formula, space group, functional, remark, energy of formation [eV/atom], measured
ZrTiTa2Si2, Amm2, SCAN, doubtful: it includes the strain energy of another functional's geometry, -0.23, -
CaAl2HfO6, P4/mmm, DFT-PBEsol, -, -3.05, -
trigonal TaPtSe2Te2, P3m1, DFT (LDA), doubtful: it includes the strain energy of another functional's geometry, -0.40, -
tetragonal TiTaPtZn, P4mm, PET-MAD-S 1.6 (machine-learned potential), -, -0.34, -
PdNi3Si4, Pm, revPBE, -, -0.43, -
hexagonal LiZn7, P-6m2, MACE-MPA-0 (machine-learned potential), -, -0.04, -
Li4Rh2HgSi, R3m, PET-OMAD-S (machine-learned potential), -, -0.42, -
cubic Cs2CuAlCl6, Fm-3m, DFT-r2SCAN, -, -1.75, -
hexagonal RuRh, P-6m2, DFT-PBE, -, 0.03, -
orthorhombic VTi2Si6, Fmmm, DFT-PBE, -, -0.37, -
trirutile-type lithium hexafluoromolybdate(IV), -, RPBE, doubtful: it includes the strain energy of another functional's geometry, -2.58, -
trigonal Mn2FeO3, P-3m1, DFT-r2SCAN, doubtful: it includes the strain energy of another functional's geometry, -1.64, -
rhombohedral PtTe, R-3m, DFT (LDA), doubtful: it includes the strain energy of another functional's geometry, -0.35, -
trigonal In2AlP3, P3m1, DFT-PBEsol, doubtful, -0.30, -
orthorhombic lithium hydrosulfide, Pmc21, DFT-r2SCAN, -, -0.89, LiHS (phase not stated): formation enthalpy = -60.1 kcal/mol (298 K)
trigonal MgB2C2, P-3m1, PET-OMAD-S (machine-learned potential), -, -0.03, -